Compound  Space group  System  Functional  Remark  Surface energy per unit area [J m-2]
BaBiCuSe<sub>3</sub>  P2<sub>1</sub>/m  (0 1 0)-oriented surface, 6.2 Å slab  HSEsol  doubtful: it includes the strain energy of another functional's geometry  0.6
CdPb<sub>4</sub>S<sub>3</sub>Se<sub>2</sub>  I4mm  (1 0 0)-oriented surface, 8.4 Å slab  TPSS  doubtful: it includes the strain energy of another functional's geometry  0.2
ε-NTi<sub>2</sub>  -  (1 0 1)-oriented surface, 10.2 Å slab  PBEsol  -  2.8
CaNiSi<sub>2</sub>  P6<sub>3</sub>/mmc  (11-20)-oriented surface, 7.7 Å slab  r2SCAN+rVV10  -  1.3
BeK<sub>2</sub>O<sub>2</sub>  P2<sub>1</sub>/c  (0 1 0)-oriented surface, 8.6 Å slab  r2SCAN  -  0.5
Ge<sub>2</sub>Hf  Cmcm  (1 0 0)-oriented surface, 7.6 Å slab  PET-OMat-S (machine-learned potential)  -  1.5
AgI<sub>4</sub>Li<sub>2</sub>Na  I-42m  (1 0 0)-oriented surface, 13.2 Å slab  LDA  doubtful: it includes the strain energy of another functional's geometry  0.4
CsGaP  Immm  (100) surface, 3.8 Å film  r2SCAN+D3(BJ)-ATM+SOC  doubtful: it includes the strain energy of another functional's geometry  0.5